Computed values

transition-state theory on HSE06-D3(BJ)//r2SCAN+rVV10 (no better than guessing on published processes) run on unpassivated Si(100) with a p(2×2) asymmetric-dimer structure compared to a-HfO2 with 6.7 OH sites per square nanometer, initial uptake of Si2H6 with no inhibitor, precursor pressure of 10 Pa (remark: r2SCAN+rVV10 missed its lab check on sticking probabilities; first steps on ideal surfaces, not a film's selectivity; one patch of a glass that a learned potential made; this approach missed its lab check on selectivity) finished: log10 of the uptake rate on bare Si over that on HfO2 (400 °C) = 4.1